First-principles data

M05-2X gives 1T-platinum disulfide a calculated electronic band gap of 3.19 eV. When it is measured, the band gap is 0.95 eV (layer-type structure).

r2SCAN-L predicts that ScAu5 [P4/mmm] (on the lattice of YAu5) has a DOS within ~0.2 eV of E_F of 0.395 states/eV per atom.

DFT (r2SCAN) gives A15 Nb3Si [Pm-3n] (+1% uniaxial strain along [110]) a DOS within ~0.2 eV of E_F of 1.291 states/eV per atom, an energy difference ΔE with respect to the unstrained lattice of 1.011 meV atom⁻¹ and an applied uniaxial stress (σ > 0 for tension) of 1.968 GPa.

hybrid DFT (HSE06) predicts that the tantalum nickel germanide TaNiGe [Pnma] has a calculated electronic band gap of 0.00 eV.

PET-OMAD-S (machine-learned potential) gives In₂Ga₂BAs₅ [I-4m2] (+4.5% strain along the [110] axis, no transverse cell relaxation) (remark: without LO-TO splitting) a maximum zone-center phonon frequency (no LO-TO splitting) of 502 cm-1.

HSEsol+SOC predicts that In₄BAs₃Sb₂ [Cm] (remark: doubtful: the gap is so narrow that the bands may be inverted) has a hole conductivity effective mass (directional harmonic mean) of 0.052 m0.

DFT (r2SCAN) predicts that ordered Al₀.₆Ga₀.₄As [Imm2] has an atomic volume of 22.8 Å^3/atom.

rVV10 gives bismuth selenobromide (BiSeBr) [P6₃mc] (+2.25% (0001) biaxial strain) an energy difference ΔE with respect to the unstrained lattice of 5.742 meV atom⁻¹ and an average in-plane normal stress (+ tensile, − compressive) of 1.237 GPa.